DFT results

| Crystal | System | Theory | Remark | Bader charge of S (ground state) [e] | Bader charge of S (with the core hole, counting its charge) [e] | Adsorbate's gain of Bader electrons with the core hole (which overstates the charge transfer) |
|---|---|---|---|---|---|---|
| bare (110) face of InP | S atom (in SH; bonded to H, and to In of the surface) of the adsorbed product of the step H2S → SH* + H* (H2S dissociates at a bond to H), surface coverage 0.68 nm⁻² | r²SCAN on r²SCAN+rVV10 geometries | the product may have lower forms | -0.44 | -0.28 | 0.43 |